DFT results

[ωB97M-V//PBE0-D3(BJ)] gas-phase reaction GaH2(NMe2) → GaH + HNMe2 (remark: not checked against measurements): Δ‡H at 298 K (one step) = 253.2 kJ/mol, one-step free-energy barrier, ΔG‡, at T = 298 K and p = 1 bar = 249 kJ/mol, one-step free-energy barrier, ΔG‡, at T = 500 K and p = 1 bar = 247 kJ/mol, one-step free-energy barrier, ΔG‡, at T = 700 K and p = 1 bar = 245 kJ/mol